DFT results

[HSE06] Hf3NbRu2Zn2 [I4mm, tetragonal]: incompressibility = 164 GPa
[PBEsol] Mg2ZnCdTi2O8 [Imm2]: incompressibility = 155 GPa
[r²SCAN] H6InRuTl [P312, trigonal]: incompressibility = 45 GPa
[MACE-MPA-0 (machine-learned potential)] Cu3Mg3S4Te2 [P3m1, trigonal]: incompressibility = 44 GPa
[PBEsol] YBiO4 [P2/c]: incompressibility = 132 GPa
[PET-OMat-S (machine-learned potential)] AgCaNiSi2 [I-4m2, tetragonal]: incompressibility = 94 GPa
[PBEsol+D3(BJ)] AlAs3GaIn [P3m1, trigonal]: incompressibility = 71 GPa
[r²SCAN] BaCaGe6Ir2 [Amm2, orthorhombic]: incompressibility = 94 GPa
[MACE-MPA-0 (machine-learned potential)] NbTa4Ti [F-43m, cubic]: incompressibility = 173 GPa
[PBEsol] Ca2PSbSn2 [P4mm, tetragonal]: incompressibility = 43 GPa
[r2SCAN+rVV10] Se3Te3TiZr2 [P3m1, trigonal]: incompressibility = 31 GPa
[PBEsol] AuLaSb [P6_3mc, hexagonal]: incompressibility = 76 GPa
[PET-MAD-S 1.6 (machine-learned potential)] ZnSiN2 [I-42d]: incompressibility = 205 GPa
[PET-MAD-S 1.6 (machine-learned potential)] CsLuO2 [R-3m]: incompressibility = 85 GPa
[PET-OMAD-S (machine-learned potential)] CaMg3Te4 [Pm-3m, cubic]: incompressibility = 43 GPa
[PET-MAD-S 1.6 (machine-learned potential)] Ca8AgPd3 [P422]: incompressibility = 35 GPa
[PBEsol] Al2ScZr3 [P-4m2, tetragonal]: incompressibility = 93 GPa
[MACE-MPA-0 (machine-learned potential)] Ni6Ga4AlTl [I4/mmm]: incompressibility = 141 GPa
[PET-MAD-S 1.6 (machine-learned potential)] ScZrN2 [R-3m]: incompressibility = 212 GPa
[PBEsol] Be2S3SeZn2 [Pm, monoclinic]: incompressibility = 82 GPa
[PBEsol] AlInO4Zn [Imma, orthorhombic]: incompressibility = 167 GPa
[MACE-MPA-0 (machine-learned potential)] CdMg2Nd [Fm-3m, cubic]: incompressibility = 42 GPa
[HSE12s+SOC] CaLiLuIn [F-43m]: incompressibility = 40 GPa
[PET-MAD-S 1.6 (machine-learned potential)] Cd4SSe4Sn [R3m, rhombohedral]: incompressibility = 63 GPa